Computed values

At the r2SCAN on r2SCAN+rVV10 geometries level, a C atom (in a molecule with no bond to the surface; bonded to H and 2 C; one of 3 alike) of intact adsorbed pyridine on trimethylsilylated α-cristobalite SiO₂(101) (2.4 OSiMe3/nm², 2.4 OH/nm²) (adsorbed at a surface density of 0.61 × 10¹⁴ per cm²) (remark: one of several forms of this termination) shows a ground-state Bader charge of C of 0.17 e, a Bader charge of C with the core hole (hole charge included) of -1.24 e, a Bader electrons gained by the adsorbate upon core-hole creation (overestimates the charge transfer) of 0.08 and a CLS_max − CLS_min for C 1s over like atoms (initial state) of 0.38 eV.